{"formula": "gaseous Ga(vinyl)", "case": "name: vinylgallium", "xc": "binary-encounter-Bethe (BEB) theory on G0W0 levels//ωB97X-D3(BJ)", "remark": "not checked against measurements", "total electron impact ionisation cross-section at 70 eV [Å²]": 8.98, "total electron impact ionisation cross-section at 100 eV [Å²]": 8.60, "total electron impact ionisation cross-section at 200 eV [Å²]": 6.85, "total electron impact ionisation cross-section at 500 eV [Å²]": 4.20, "total electron impact ionisation cross-section at 1000 eV [Å²]": 2.64}
{"formula": "gaseous Se(OH)(OEt)", "case": "name: ethoxo(hydroxo)selenium", "xc": "binary-encounter-Bethe (BEB) theory on G0W0 levels//ωB97X-D3(BJ)", "remark": "not checked against measurements", "total electron impact ionisation cross-section at 70 eV [Å²]": 13.6, "total electron impact ionisation cross-section at 100 eV [Å²]": 13.3, "total electron impact ionisation cross-section at 200 eV [Å²]": 10.7, "total electron impact ionisation cross-section at 500 eV [Å²]": 6.37, "total electron impact ionisation cross-section at 1000 eV [Å²]": 3.88}
{"formula": "gaseous As(OH)(OiPr)2", "case": "name: hydroxydiisopropoxyarsine", "xc": "binary-encounter-Bethe (BEB) theory on G0W0 levels//ωB97X-D3(BJ)", "remark": "not checked against measurements", "total electron impact ionisation cross-section at 70 eV [Å²]": 26.1, "total electron impact ionisation cross-section at 100 eV [Å²]": 25.7, "total electron impact ionisation cross-section at 200 eV [Å²]": 20.7, "total electron impact ionisation cross-section at 500 eV [Å²]": 12.3, "total electron impact ionisation cross-section at 1000 eV [Å²]": 7.50}
{"formula": "gaseous WClBr3", "case": "name: tribromochlorotungsten", "xc": "binary-encounter-Bethe (BEB) theory on G0W0 levels//ωB97X-D3(BJ)", "remark": "not checked against measurements", "total electron impact ionisation cross-section at 70 eV [Å²]": 21.3, "total electron impact ionisation cross-section at 100 eV [Å²]": 20.0, "total electron impact ionisation cross-section at 200 eV [Å²]": 15.1, "total electron impact ionisation cross-section at 500 eV [Å²]": 8.55, "total electron impact ionisation cross-section at 1000 eV [Å²]": 5.10}
{"formula": "gaseous FeCl2(CO)3", "case": "name: tricarbonyldichloroiron", "xc": "binary-encounter-Bethe (BEB) theory on G0W0 levels//ωB97X-D3(BJ)", "remark": "not checked against measurements; a ground state's spin is unsure", "total electron impact ionisation cross-section at 70 eV [Å²]": 18.7, "total electron impact ionisation cross-section at 100 eV [Å²]": 18.8, "total electron impact ionisation cross-section at 200 eV [Å²]": 15.8, "total electron impact ionisation cross-section at 500 eV [Å²]": 9.78, "total electron impact ionisation cross-section at 1000 eV [Å²]": 6.08}
{"formula": "gaseous Zn(NHtBu)2", "case": "name: bis(tert-butylamido)zinc", "xc": "binary-encounter-Bethe (BEB) theory on G0W0 levels//ωB97X-D3(BJ)", "remark": "not checked against measurements", "total electron impact ionisation cross-section at 70 eV [Å²]": 31.2, "total electron impact ionisation cross-section at 100 eV [Å²]": 30.7, "total electron impact ionisation cross-section at 200 eV [Å²]": 25.0, "total electron impact ionisation cross-section at 500 eV [Å²]": 15.1, "total electron impact ionisation cross-section at 1000 eV [Å²]": 9.33}
{"formula": "gaseous ZnH(NH2)", "case": "name: amidohydridozinc", "xc": "binary-encounter-Bethe (BEB) theory on G0W0 levels//ωB97X-D3(BJ)", "remark": "not checked against measurements", "total electron impact ionisation cross-section at 70 eV [Å²]": 6.23, "total electron impact ionisation cross-section at 100 eV [Å²]": 6.27, "total electron impact ionisation cross-section at 200 eV [Å²]": 5.46, "total electron impact ionisation cross-section at 500 eV [Å²]": 3.63, "total electron impact ionisation cross-section at 1000 eV [Å²]": 2.35}
{"formula": "gaseous PCl2(SMe)", "case": "name: dichloro(methanethiolato)phosphine", "xc": "binary-encounter-Bethe (BEB) theory on G0W0 levels//ωB97X-D3(BJ)", "remark": "not checked against measurements", "total electron impact ionisation cross-section at 70 eV [Å²]": 17.3, "total electron impact ionisation cross-section at 100 eV [Å²]": 16.4, "total electron impact ionisation cross-section at 200 eV [Å²]": 12.4, "total electron impact ionisation cross-section at 500 eV [Å²]": 7.02, "total electron impact ionisation cross-section at 1000 eV [Å²]": 4.18}
{"formula": "gaseous TiH3", "case": "name: titanium trihydride", "xc": "binary-encounter-Bethe (BEB) theory on Hartree-Fock orbitals with an ωB97M-V threshold", "remark": "not checked against measurements", "total electron impact ionisation cross-section at 70 eV [Å²]": 5.41, "total electron impact ionisation cross-section at 100 eV [Å²]": 5.12, "total electron impact ionisation cross-section at 200 eV [Å²]": 3.97, "total electron impact ionisation cross-section at 500 eV [Å²]": 2.32, "total electron impact ionisation cross-section at 1000 eV [Å²]": 1.40}
{"formula": "gaseous Y(OH)(OEt)2", "case": "name: diethoxo(hydroxo)yttrium", "xc": "binary-encounter-Bethe (BEB) theory on G0W0 levels//ωB97X-D3(BJ)", "remark": "not checked against measurements", "total electron impact ionisation cross-section at 70 eV [Å²]": 22.6, "total electron impact ionisation cross-section at 100 eV [Å²]": 22.3, "total electron impact ionisation cross-section at 200 eV [Å²]": 18.1, "total electron impact ionisation cross-section at 500 eV [Å²]": 10.8, "total electron impact ionisation cross-section at 1000 eV [Å²]": 6.61}
{"formula": "gaseous SnH2(AsH3)", "case": "name: (arsine)dihydridotin", "xc": "binary-encounter-Bethe (BEB) theory on G0W0 levels//ωB97X-D3(BJ)", "remark": "not checked against measurements", "total electron impact ionisation cross-section at 70 eV [Å²]": 11.2, "total electron impact ionisation cross-section at 100 eV [Å²]": 10.1, "total electron impact ionisation cross-section at 200 eV [Å²]": 7.17, "total electron impact ionisation cross-section at 500 eV [Å²]": 3.86, "total electron impact ionisation cross-section at 1000 eV [Å²]": 2.26}
{"formula": "gaseous IrF(NH2)", "case": "name: amidofluoroiridium", "xc": "binary-encounter-Bethe (BEB) theory on G0W0 levels//ωB97X-D3(BJ)", "remark": "not checked against measurements; a ground state's spin is unsure", "total electron impact ionisation cross-section at 70 eV [Å²]": 10.6, "total electron impact ionisation cross-section at 100 eV [Å²]": 10.5, "total electron impact ionisation cross-section at 200 eV [Å²]": 8.71, "total electron impact ionisation cross-section at 500 eV [Å²]": 5.33, "total electron impact ionisation cross-section at 1000 eV [Å²]": 3.28}
{"formula": "gaseous Ti(MeCp)I3", "case": "name: triiodo(methylcyclopentadienyl)titanium", "xc": "binary-encounter-Bethe (BEB) theory on G0W0 levels//ωB97X-D3(BJ)", "remark": "not checked against measurements", "total electron impact ionisation cross-section at 70 eV [Å²]": 34.9, "total electron impact ionisation cross-section at 100 eV [Å²]": 32.7, "total electron impact ionisation cross-section at 200 eV [Å²]": 24.7, "total electron impact ionisation cross-section at 500 eV [Å²]": 14.0, "total electron impact ionisation cross-section at 1000 eV [Å²]": 8.35}
{"formula": "gaseous Si2H5", "case": "name: disilanyl radical", "xc": "binary-encounter-Bethe (BEB) theory on G0W0 levels//ωB97X-D3(BJ)", "remark": "not checked against measurements", "total electron impact ionisation cross-section at 70 eV [Å²]": 9.29, "total electron impact ionisation cross-section at 100 eV [Å²]": 8.48, "total electron impact ionisation cross-section at 200 eV [Å²]": 6.13, "total electron impact ionisation cross-section at 500 eV [Å²]": 3.34, "total electron impact ionisation cross-section at 1000 eV [Å²]": 1.96}
{"formula": "gaseous SnOI", "case": "name: iodooxotin", "xc": "binary-encounter-Bethe (BEB) theory on G0W0 levels//ωB97X-D3(BJ)", "remark": "not checked against measurements", "total electron impact ionisation cross-section at 70 eV [Å²]": 11.0, "total electron impact ionisation cross-section at 100 eV [Å²]": 10.3, "total electron impact ionisation cross-section at 200 eV [Å²]": 7.66, "total electron impact ionisation cross-section at 500 eV [Å²]": 4.31, "total electron impact ionisation cross-section at 1000 eV [Å²]": 2.56}
{"formula": "gaseous MoO2Cl(NEt2)", "case": "name: chloro(diethylamido)dioxomolybdenum", "xc": "binary-encounter-Bethe (BEB) theory on G0W0 levels//ωB97X-D3(BJ)", "remark": "not checked against measurements", "total electron impact ionisation cross-section at 70 eV [Å²]": 24.1, "total electron impact ionisation cross-section at 100 eV [Å²]": 23.8, "total electron impact ionisation cross-section at 200 eV [Å²]": 19.4, "total electron impact ionisation cross-section at 500 eV [Å²]": 11.6, "total electron impact ionisation cross-section at 1000 eV [Å²]": 7.05}
{"formula": "gaseous InMe3(thf)", "case": "name: trimethyl(tetrahydrofuran)indium", "xc": "binary-encounter-Bethe (BEB) theory on G0W0 levels//ωB97X-D3(BJ)", "remark": "not checked against measurements", "total electron impact ionisation cross-section at 70 eV [Å²]": 27.5, "total electron impact ionisation cross-section at 100 eV [Å²]": 26.8, "total electron impact ionisation cross-section at 200 eV [Å²]": 21.5, "total electron impact ionisation cross-section at 500 eV [Å²]": 12.7, "total electron impact ionisation cross-section at 1000 eV [Å²]": 7.78}
{"formula": "gaseous IrOBr", "case": "name: bromooxoiridium", "xc": "binary-encounter-Bethe (BEB) theory on G0W0 levels//ωB97X-D3(BJ)", "remark": "not checked against measurements", "total electron impact ionisation cross-section at 70 eV [Å²]": 11.4, "total electron impact ionisation cross-section at 100 eV [Å²]": 11.1, "total electron impact ionisation cross-section at 200 eV [Å²]": 8.90, "total electron impact ionisation cross-section at 500 eV [Å²]": 5.29, "total electron impact ionisation cross-section at 1000 eV [Å²]": 3.23}
{"formula": "gaseous CuO", "case": "name: copper monoxide", "xc": "binary-encounter-Bethe (BEB) theory on G0W0 levels//ωB97X-D3(BJ)", "remark": "not checked against measurements", "total electron impact ionisation cross-section at 70 eV [Å²]": 5.38, "total electron impact ionisation cross-section at 100 eV [Å²]": 5.70, "total electron impact ionisation cross-section at 200 eV [Å²]": 5.43, "total electron impact ionisation cross-section at 500 eV [Å²]": 3.87, "total electron impact ionisation cross-section at 1000 eV [Å²]": 2.57}
{"formula": "gaseous SbHCl", "case": "name: chlorohydridoantimony", "xc": "binary-encounter-Bethe (BEB) theory on G0W0 levels//ωB97X-D3(BJ)", "remark": "not checked against measurements", "total electron impact ionisation cross-section at 70 eV [Å²]": 8.82, "total electron impact ionisation cross-section at 100 eV [Å²]": 8.11, "total electron impact ionisation cross-section at 200 eV [Å²]": 5.94, "total electron impact ionisation cross-section at 500 eV [Å²]": 3.27, "total electron impact ionisation cross-section at 1000 eV [Å²]": 1.93}
{"formula": "gaseous Ge(NH2)4", "case": "name: tetraaminogermane", "xc": "binary-encounter-Bethe (BEB) theory on G0W0 levels//ωB97X-D3(BJ)", "remark": "not checked against measurements", "total electron impact ionisation cross-section at 70 eV [Å²]": 14.7, "total electron impact ionisation cross-section at 100 eV [Å²]": 14.3, "total electron impact ionisation cross-section at 200 eV [Å²]": 11.4, "total electron impact ionisation cross-section at 500 eV [Å²]": 6.71, "total electron impact ionisation cross-section at 1000 eV [Å²]": 4.06}
{"formula": "gaseous Y(OEt)3", "case": "name: triethoxoyttrium", "xc": "binary-encounter-Bethe (BEB) theory on G0W0 levels//ωB97X-D3(BJ)", "remark": "not checked against measurements", "total electron impact ionisation cross-section at 70 eV [Å²]": 28.4, "total electron impact ionisation cross-section at 100 eV [Å²]": 28.0, "total electron impact ionisation cross-section at 200 eV [Å²]": 22.6, "total electron impact ionisation cross-section at 500 eV [Å²]": 13.4, "total electron impact ionisation cross-section at 1000 eV [Å²]": 8.16}
{"formula": "gaseous BF(NH2)2", "case": "name: diaminofluoroborane", "xc": "binary-encounter-Bethe (BEB) theory on G0W0 levels//ωB97X-D3(BJ)", "remark": "not checked against measurements", "total electron impact ionisation cross-section at 70 eV [Å²]": 8.02, "total electron impact ionisation cross-section at 100 eV [Å²]": 8.11, "total electron impact ionisation cross-section at 200 eV [Å²]": 6.82, "total electron impact ionisation cross-section at 500 eV [Å²]": 4.20, "total electron impact ionisation cross-section at 1000 eV [Å²]": 2.60}
{"formula": "gaseous Hf(OMe)4", "case": "name: tetramethoxohafnium", "xc": "binary-encounter-Bethe (BEB) theory on G0W0 levels//ωB97X-D3(BJ)", "remark": "not checked against measurements", "total electron impact ionisation cross-section at 70 eV [Å²]": 24.1, "total electron impact ionisation cross-section at 100 eV [Å²]": 24.0, "total electron impact ionisation cross-section at 200 eV [Å²]": 19.6, "total electron impact ionisation cross-section at 500 eV [Å²]": 11.8, "total electron impact ionisation cross-section at 1000 eV [Å²]": 7.24}
{"formula": "gaseous OsS", "case": "name: osmium monosulfide", "xc": "binary-encounter-Bethe (BEB) theory on G0W0 levels//ωB97X-D3(BJ)", "remark": "not checked against measurements", "total electron impact ionisation cross-section at 70 eV [Å²]": 10.9, "total electron impact ionisation cross-section at 100 eV [Å²]": 10.2, "total electron impact ionisation cross-section at 200 eV [Å²]": 7.77, "total electron impact ionisation cross-section at 500 eV [Å²]": 4.45, "total electron impact ionisation cross-section at 1000 eV [Å²]": 2.67}
{"formula": "gaseous AsCl2", "case": "name: arsenic dichloride", "xc": "binary-encounter-Bethe (BEB) theory on G0W0 levels//ωB97X-D3(BJ)", "remark": "not checked against measurements", "total electron impact ionisation cross-section at 70 eV [Å²]": 10.8, "total electron impact ionisation cross-section at 100 eV [Å²]": 10.2, "total electron impact ionisation cross-section at 200 eV [Å²]": 7.63, "total electron impact ionisation cross-section at 500 eV [Å²]": 4.28, "total electron impact ionisation cross-section at 1000 eV [Å²]": 2.54}
{"formula": "gaseous PdCpF", "case": "name: (cyclopentadienyl)fluoropalladium", "xc": "binary-encounter-Bethe (BEB) theory on G0W0 levels//ωB97X-D3(BJ)", "remark": "not checked against measurements; a ground state's spin is unsure", "total electron impact ionisation cross-section at 70 eV [Å²]": 18.5, "total electron impact ionisation cross-section at 100 eV [Å²]": 18.4, "total electron impact ionisation cross-section at 200 eV [Å²]": 15.3, "total electron impact ionisation cross-section at 500 eV [Å²]": 9.31, "total electron impact ionisation cross-section at 1000 eV [Å²]": 5.73}
{"formula": "gaseous GaMe2(OPh)", "case": "name: dimethyl(phenoxo)gallium", "xc": "binary-encounter-Bethe (BEB) theory on G0W0 levels//ωB97X-D3(BJ)", "remark": "not checked against measurements", "total electron impact ionisation cross-section at 70 eV [Å²]": 25.4, "total electron impact ionisation cross-section at 100 eV [Å²]": 24.8, "total electron impact ionisation cross-section at 200 eV [Å²]": 19.9, "total electron impact ionisation cross-section at 500 eV [Å²]": 11.9, "total electron impact ionisation cross-section at 1000 eV [Å²]": 7.34}
{"formula": "gaseous P(NH2)(OtBu)2", "case": "name: aminobis(tert-butoxy)phosphine", "xc": "binary-encounter-Bethe (BEB) theory on Hartree-Fock orbitals with an ωB97M-V threshold", "remark": "not checked against measurements", "total electron impact ionisation cross-section at 70 eV [Å²]": 28.8, "total electron impact ionisation cross-section at 100 eV [Å²]": 28.4, "total electron impact ionisation cross-section at 200 eV [Å²]": 22.9, "total electron impact ionisation cross-section at 500 eV [Å²]": 13.6, "total electron impact ionisation cross-section at 1000 eV [Å²]": 8.28}
{"formula": "gaseous GaMe2(iBu)", "case": "name: isobutyldimethylgallium", "xc": "binary-encounter-Bethe (BEB) theory on G0W0 levels//ωB97X-D3(BJ)", "remark": "not checked against measurements", "total electron impact ionisation cross-section at 70 eV [Å²]": 21.9, "total electron impact ionisation cross-section at 100 eV [Å²]": 21.2, "total electron impact ionisation cross-section at 200 eV [Å²]": 16.8, "total electron impact ionisation cross-section at 500 eV [Å²]": 10.0, "total electron impact ionisation cross-section at 1000 eV [Å²]": 6.14}
{"formula": "gaseous ZrCl3(acac)", "case": "name: (acetylacetonato)trichlorozirconium", "xc": "binary-encounter-Bethe (BEB) theory on G0W0 levels//ωB97X-D3(BJ)", "remark": "not checked against measurements", "total electron impact ionisation cross-section at 70 eV [Å²]": 29.6, "total electron impact ionisation cross-section at 100 eV [Å²]": 28.9, "total electron impact ionisation cross-section at 200 eV [Å²]": 23.0, "total electron impact ionisation cross-section at 500 eV [Å²]": 13.5, "total electron impact ionisation cross-section at 1000 eV [Å²]": 8.19}
{"formula": "gaseous TeI4", "case": "name: tellurium tetraiodide", "xc": "binary-encounter-Bethe (BEB) theory on G0W0 levels//ωB97X-D3(BJ)", "remark": "not checked against measurements", "total electron impact ionisation cross-section at 70 eV [Å²]": 27.5, "total electron impact ionisation cross-section at 100 eV [Å²]": 24.8, "total electron impact ionisation cross-section at 200 eV [Å²]": 17.6, "total electron impact ionisation cross-section at 500 eV [Å²]": 9.51, "total electron impact ionisation cross-section at 1000 eV [Å²]": 5.57}